## the gas-phase dissociative electron attachment e⁻ + GaMeBr2 → GaMeBr⁻ + Br
CCSD(T)//ωB97X-D3(BJ) results
remark: not checked against measurements
thermochemical threshold energy at 0 K: 1.76 eV

## gas-phase dissociative electron attachment e⁻ + Sn(dmamp)2 → Sn(dmamp)⁻ (rearranged) + dmamp, dmamp: 1-dimethylamino-2-methyl-2-propoxo
B2GP-PLYP-D3(BJ)//ωB97X-D3(BJ) results
remark: not checked against measurements
thermochemical threshold energy at 0 K: 3.86 eV

## electron-attachment-induced fragmentation of vapor-phase WCl₂ into WCl⁻ and neutral Cl
B2GP-PLYP-D3(BJ)//ωB97X-D3(BJ) results
remark: not checked against measurements; a ground state's spin is unsure
thermochemical threshold energy at 0 K: 3.04 eV

## gas-phase dissociative ionization e⁻ + TeH(NHMe) → TeH⁺ + NHMe + 2 e⁻
CCSD(T)//ωB97X-D3(BJ) results
remark: not checked against measurements
thermochemical threshold energy at 0 K: 10.90 eV

## gas-phase ion-pair formation e⁻ + BCl2(Me-amd) → BCl(Me-amd)⁺ + Cl⁻ + e⁻, Me-amd: N,N'-dimethylacetamidinato
PBE0-D3(BJ)//ωB97X-D3(BJ) results
remark: not checked against measurements
thermochemical threshold energy at 0 K: 6.35 eV

## W⁺ + OH⁻ ion-pair channel in electron collisions with gas-phase W(OH)
ωB97M-V//ωB97X-D3(BJ) results
remark: not checked against measurements; a ground state's spin is unsure
thermochemical threshold energy at 0 K: 10.52 eV

## formation of the SbOF⁺/F⁻ ion pair in electron collisions with free SbOF₂ molecules
B2GP-PLYP-D3(BJ)//ωB97X-D3(BJ) results
remark: not checked against measurements
thermochemical threshold energy at 0 K: 9.94 eV

## the gas-phase dissociative ionization e⁻ + toluene → Ph⁺ + CH3 + 2 e⁻
CCSD(T)//ωB97X-D3(BJ) results
thermochemical threshold energy at 0 K: 12.62 eV

## gas-phase dissociative electron attachment e⁻ + InMeCl2 → InMeCl⁻ + Cl
PBE0-D3(BJ)//ωB97X-D3(BJ) results
remark: not checked against measurements
thermochemical threshold energy at 0 K: 1.87 eV

## gas-phase dissociative ionization e⁻ + Pt(cod) → Pt⁺ + cod + 2 e⁻, cod: 1,5-cyclooctadiene
PBE0-D3(BJ)//ωB97X-D3(BJ) results
remark: not checked against measurements; includes a large, rough spin-orbit shift
thermochemical threshold energy at 0 K: 11.51 eV

## the gas-phase ion-pair formation e⁻ + SnMe(OH)3 → Sn(OH)3⁻ + CH3⁺ + e⁻
CCSD(T)//ωB97X-D3(BJ) results
remark: not checked against measurements
thermochemical threshold energy at 0 K: 9.75 eV

## process WO₂H₂(g) + e⁻ → W(O)H₂(g) + O⁺(g) + 2e⁻
ωB97M-V//ωB97X-D3(BJ) results
remark: not checked against measurements
thermochemical threshold energy at 0 K: 21.09 eV

## the gas-phase ion-pair formation e⁻ + CH2C≡CH → CHCCH⁺ + H⁻ + e⁻, parent molecule: propargyl radical
ωB97M-V//ωB97X-D3(BJ) results
remark: not checked against measurements
thermochemical threshold energy at 0 K: 12.29 eV

## the gas-phase dissociative electron attachment e⁻ + InMe2(Me-amd) → InMe(Me-amd) + CH3⁻, Me-amd: N,N'-dimethylacetamidinato
r2SCAN-D4//ωB97X-D3(BJ) results
remark: not checked against measurements
thermochemical threshold energy at 0 K: 2.62 eV

## electron-attachment-induced fragmentation of vapor-phase SiF₂ClBr into SiFClBr⁻ and neutral F
CCSD(T)//ωB97X-D3(BJ) results
remark: not checked against measurements
thermochemical threshold energy at 0 K: 3.86 eV

## gas-phase dissociative ionization e⁻ + AlMe2(iPr) → AlMe(iPr) + CH3⁺ + 2 e⁻
B2GP-PLYP-D3(BJ)//ωB97X-D3(BJ) results
remark: not checked against measurements
thermochemical threshold energy at 0 K: 13.21 eV